Calculated properties

Compound; Space group; Theory; Remark; Mixing energy relative to Mg3TiRh4 and Mg3TiCo4 in the P4/mmm structure [meV/atom]
Mg3TiCo2Rh2; #115; optB88-vdW; doubtful: it includes the strain energy of another functional's geometry; 12.21